{"formula": "ZnPtPdTe6", "sg": "P312", "xc": "MS-B86bl", "near-Fermi-level density of states (DOS, window half-width ≈ 0.2 eV) [states/eV per atom]": 0.461}
{"formula": "La2Pd4CuGa3", "sg": "P-4m2", "xc": "PET-OMat-S (machine-learned potential)", "remark": "without LO-TO splitting", "highest optical phonon frequency at Γ [1/cm]": 215}
{"formula": "Mn3Fe2Co2", "sg": "Fmmm", "case": "at 6 GPa", "xc": "DFT (PBEsol)", "near-Fermi-level density of states (DOS, window half-width ≈ 0.2 eV) [states/eV per atom]": 1.598, "spin polarisation near the Fermi level [%]": 5.04, "largest local spin magnetic moment μ_spin [μB]": 2.181}
{"formula": "titanite-type CaSi2O5", "xc": "AK13", "electron effective mass [m_e]": 0.56}
{"formula": "AlGa2Fe6", "sg": "C2/m", "xc": "HSEsol", "total magnetic moment per atom [μB/atom]": 1.78}
{"formula": "HfCr3Al2C2", "sg": "P3m1", "xc": "PET-OMat-S (machine-learned potential)", "V/N [A^3/atom]": 12.5}
{"formula": "PdP2", "sg": "Pa-3", "case": "constrained to the NiP2 lattice", "xc": "r2SCAN meta-GGA", "calculated energy gap [eV]": 0.70, "experiment": "unstrained PdP2 (C2/c): band gap = 0.65 eV"}
{"formula": "In4BP3As2", "sg": "Imm2", "xc": "r2SCAN meta-GGA", "E_form [eV/atom]": -0.20}
{"formula": "HfNbN", "sg": "P4/nmm", "xc": "r2SCAN meta-GGA", "near-Fermi-level density of states (DOS, window half-width ≈ 0.2 eV) [states/eV per atom]": 0.452, "shear modulus (VRH average) [GPa]": 120.4, "polycrystalline Young's modulus (Hill) [GPa]": 305.6, "C11 [GPa]": 359.7, "C12 [GPa]": 125.0, "C13 [GPa]": 153.4}
{"formula": "Cu3TeS3F", "sg": "R3m", "xc": "TASK", "mh* (harmonic average over directions) [m_e]": 0.683}
{"formula": "CuCo2Ta", "sg": "Fm-3m", "xc": "HSE12s", "V/N [A^3/atom]": 12.1}
{"formula": "SnPbCu2La2", "sg": "P-6m2", "xc": "r2SCAN+D3(BJ)", "E_form [eV/atom]": -0.58}